HSE06 predicts that a (10-10)-oriented film of Pt<sub>2</sub>Fe (thickness t ≈ 15 Å) has a net magnetic moment of 1.43 μB/atom.
BLYP+SOC predicts that the (001) surface of Ni<sub>2</sub>Fe<sub>3</sub>Mn (space group C2/m, no. 12) (5.2 Å slab) has a net magnetic moment of 2.16 μB/atom.
HSE06 gives Co3Ni (space group Pmmn) a net magnetic moment of 1.57 μB/atom.
r2SCAN gives L12 PtFe<sub>3</sub> a net magnetic moment of 2.34 μB/atom. In experiments on it, the saturation moment per atom is 2.2 μB (Cu3Au (L1_2) type, ordered, extrapolated to 0 K, magnetization).
PBEsol predicts that the (100) surface of Fe<sub>2</sub>La<sub>3</sub>B<sub>2</sub>N<sub>3</sub> (space group I4/mmm, no. 139) (5.5 Å slab) has a net magnetic moment of 0.39 μB/atom.
MS1 predicts that SnCoCu<sub>4</sub>SiS<sub>7</sub> (space group P1, no. 1) (remark: not the ground state) has a net magnetic moment of 0.21 μB/atom.
MS1 gives Fe<sub>2</sub>SN<sub>3</sub> (space group Pm, no. 6) a net magnetic moment of 0.12 μB/atom.
LDA gives L10 NiCo a net magnetic moment of 1.12 μB/atom. Experimentally, NiCo (Fm-3m) has a saturation moment per atom of 1.2 μB (extrapolated to 0 K and infinite field, magnetic induction).
HSE06 predicts that AmI2 (space group P21/c) has a net magnetic moment of 2.33 μB/atom.
PBEsol+SOC gives the (001) surface of UPO<sub>4</sub>Cl (space group Cmcm, no. 63) (7.0 Å slab) (remark: doubtful: differences from other cells or methods may come from unequal k-meshes, smearings or other settings) a net magnetic moment of 0.23 μB/atom.
TM predicts that a (11-20) film of PdTe (about 10 Å thick, with Fe for the outermost Pd) has a net magnetic moment of 0.39 μB/atom.
r2SCAN predicts that the (100) surface of Pt<sub>3</sub>CoFe<sub>4</sub> (space group I4/mmm, no. 139) (5.6 Å slab) has a net magnetic moment of 1.99 μB/atom.